Simulation summary

crystal, symmetry, functional, atomic volume [Å3/atom]
ScInAl2O6, #146, SevenNet-l3i5 (machine-learned potential), 10.3